Simulation summary

r²SCAN+rVV10 gives KCu2P2S6 (C2/m) a volume of 23.6 A^3/atom.